DFT results

According to PBEsol, Ir2SnGeTe8 in P-1, No. 2 has a mean distance from Ge to its 6 nearest neighbours of 2.839 Å.
According to r2SCAN, PbGe3Sn2S2Se4 in Amm2, No. 38 has a mean distance from Ge to its 6 nearest neighbours of 2.907 Å.
At the r2SCAN level, TiGe3Te8 in P2 shows a mean distance from Ge to its 6 nearest neighbours of 2.993 Å and a mean distance from Ti to its 6 nearest neighbours of 2.768 Å.
According to r2SCAN, Ir2Si3Ge in Pm, No. 6 has a mean distance from Ge to its 6 nearest neighbours of 2.623 Å and a mean distance from Si to its 6 nearest neighbours of 2.564 Å.